Compound  Symmetry  System  Method  Mean atomic volume [Å^3/atom]
zinc-blende AlP  -  +1.5% biaxial strain in the (111) plane  DFT-r2SCAN  21.0
VIrNi  P6₃/mmc, no. 194  -  SevenNet-0 (machine-learned potential)  12.7